Calculated properties

Ti3C2Ge MAX phase, (0001) biaxial strain, ε∥ = +1.6%, ε⊥ = 0 by SevenNet-l3i5 (machine-learned potential) → strain energy per atom 7.810 meV atom⁻¹, average in-plane normal stress (+ tensile, − compressive) 6.079 GPa
ordered InAs0.25P0.25Sb0.5 in I-4, #82, +2% strain applied along the [001] axis by r2SCAN+D3(BJ)-ATM → strain energy per atom 1.811 meV atom⁻¹, uniaxial stress (tension positive) 0.975 GPa
Cd3ZnSeTe3 in R3m, -2.25% biaxial strain in the (10-10) plane by optB88-vdW → strain energy per atom 6.562 meV atom⁻¹, average in-plane normal stress (+ tensile, − compressive) -1.400 GPa
NbPtGa in F-43m, #216, +1% strain applied along the [001] axis by DFT (PBEsol) → strain energy per atom 0.689 meV atom⁻¹, uniaxial stress (tension positive) 1.348 GPa
α-Al4SiC4, +0.75% strain applied along the [11-20] axis by DFT (PBEsol) → strain energy per atom 0.614 meV atom⁻¹, uniaxial stress (tension positive) 2.327 GPa
Zr3S2Se4 in P-3m1, +1% biaxial strain in the (0001) plane by GFN1-xTB (tight binding) (remark: doubtful: it relaxed to a cell whose proportions differ from the given one's by over 8%) → strain energy per atom 1.433 meV atom⁻¹, average in-plane normal stress (+ tensile, − compressive) 0.946 GPa
Pb4SnS4Se in R-3m, #166, +1% biaxial strain parallel to (0001) by DFT (PBEsol) → strain energy per atom 1.277 meV atom⁻¹, average in-plane normal stress (+ tensile, − compressive) 0.788 GPa
RbAuC2 in P4/mmm, #123, -4.5% strain applied along the [001] axis by DFT (r2SCAN) → strain energy per atom 76.23 meV atom⁻¹, uniaxial stress (tension positive) -22.48 GPa
Na2Ga2OSe3 in C2, #5, ε = +1% along [010], all other strain components zero by DFT (PBEsol) → strain energy per atom 0.450 meV atom⁻¹, uniaxial stress (tension positive) 0.647 GPa
RbSnInBr4Cl2 in C2, -0.8% biaxial strain in the (001) plane by DFT-LDA → strain energy per atom 0.320 meV atom⁻¹, average in-plane normal stress (+ tensile, − compressive) -0.181 GPa
Cd2HfO4 in C2/m, #12, (001) biaxial strain, ε∥ = +2.25%, ε⊥ = 0 by PET-MAD-S 1.6 (machine-learned potential) → strain energy per atom 9.325 meV atom⁻¹, average in-plane normal stress (+ tensile, − compressive) 4.698 GPa
In2Te in C2/m, -1.5% biaxial strain in the (001) plane by DFT (r2SCAN) (remark: doubtful) → strain energy per atom 4.802 meV atom⁻¹, average in-plane normal stress (+ tensile, − compressive) -1.404 GPa
MgInAlO4 in R3m, #160, +2% strain applied along the [0001] axis by PET-MAD-S 1.6+D3(BJ) (machine-learned potential) → strain energy per atom 3.072 meV atom⁻¹, uniaxial stress (tension positive) 4.394 GPa
SrBi2O4 in R-3m, +1.5% uniaxial strain along [11-20] by PBEsol+D3(BJ) → strain energy per atom 0.505 meV atom⁻¹, uniaxial stress (tension positive) 0.567 GPa
Ag2CdGeS4 in I-42m, #121, -1% strain applied along the [100] axis by PBEsol+D3(BJ) → strain energy per atom 0.132 meV atom⁻¹, uniaxial stress (tension positive) -0.193 GPa
Pb6S5 in C2/m, #12, -1% biaxial strain parallel to (001) by hybrid DFT (HSE06) → strain energy per atom 0.844 meV atom⁻¹, average in-plane normal stress (+ tensile, − compressive) -0.489 GPa
Cu2ScAlSe4 in I-42m, #121, +0.5% biaxial strain parallel to (001) by BLYP → strain energy per atom 0.252 meV atom⁻¹, average in-plane normal stress (+ tensile, − compressive) 0.338 GPa
CdGeAsSb in Cc, #9, +2% biaxial strain parallel to (100) by DFT-LDA → strain energy per atom 7.433 meV atom⁻¹, average in-plane normal stress (+ tensile, − compressive) 2.146 GPa
Pt7Ni2 in P-31m, #162, (11-20) biaxial strain, ε∥ = +2.4%, ε⊥ = 0 by hybrid DFT (HSE06) (remark: doubtful) → strain energy per atom 24.93 meV atom⁻¹, average in-plane normal stress (+ tensile, − compressive) 10.78 GPa
Ti2AlN MAX phase, +1% strain applied along the [1-100] axis by MACE-MPA-0 (machine-learned potential) → strain energy per atom 1.078 meV atom⁻¹, uniaxial stress (tension positive) 2.614 GPa
chalcopyrite-type zinc tin antimonide, (110) biaxial strain, ε∥ = +1.5%, ε⊥ = 0 by SevenNet-0+D3(BJ) (machine-learned potential) → strain energy per atom 4.607 meV atom⁻¹, average in-plane normal stress (+ tensile, − compressive) 1.525 GPa
10H-carborundum in P3m1, #156, +1% strain applied along the [0001] axis by DFT-LDA → strain energy per atom 1.717 meV atom⁻¹, uniaxial stress (tension positive) 5.408 GPa
Ruddlesden-Popper Ba2ZrO4, -1% strain applied along the [100] axis by WC → strain energy per atom 1.144 meV atom⁻¹, uniaxial stress (tension positive) -2.134 GPa
SrAuSb in P-6m2, #187, +1.6% strain applied along the [11-20] axis by MACE-MPA-0 (machine-learned potential) → strain energy per atom 1.791 meV atom⁻¹, uniaxial stress (tension positive) 1.240 GPa
rock-salt titanium monocarbide in Fm-3m, #225, -1% strain applied along the [111] axis by GFN1-xTB (tight binding) → strain energy per atom 1.066 meV atom⁻¹, uniaxial stress (tension positive) -3.535 GPa
RhAsSe in P213, #198, -1.5% biaxial strain parallel to (111) by DFT (PBEsol) → strain energy per atom 6.807 meV atom⁻¹, average in-plane normal stress (+ tensile, − compressive) -4.302 GPa
Cd3Hg2Se5 in I-4m2, -2% uniaxial strain along [100] by Stillinger-Weber (force field) → strain energy per atom 2.477 meV atom⁻¹, uniaxial stress (tension positive) -1.424 GPa
MgInBr2Cl in P4/mmm, +3% uniaxial strain along [110], other dimensions held by SevenNet-0 (machine-learned potential) → strain energy per atom 3.116 meV atom⁻¹, uniaxial stress (tension positive) 1.131 GPa
Ga5Al2P3Sb4 in R3m, #160, -1.5% biaxial strain parallel to (0001) by DFT (r2SCAN) → strain energy per atom 5.265 meV atom⁻¹, average in-plane normal stress (+ tensile, − compressive) -2.293 GPa
ordered AlP0.75Sb0.25 in Amm2, #38, +1% strain applied along the [100] axis by GFN1-xTB (tight binding) → strain energy per atom 0.638 meV atom⁻¹, uniaxial stress (tension positive) 0.916 GPa
NbW in Fd-3m, #227, ε = -3% along [001], all other strain components zero by PET-OMat-S (machine-learned potential) → strain energy per atom 17.35 meV atom⁻¹, uniaxial stress (tension positive) -11.30 GPa
ordered Mg0.75Zn0.25O in Cmmm, #65, (001) biaxial strain, ε∥ = +2%, ε⊥ = 0 by rigid-ion Morse (force field) → strain energy per atom 9.218 meV atom⁻¹, average in-plane normal stress (+ tensile, − compressive) 7.465 GPa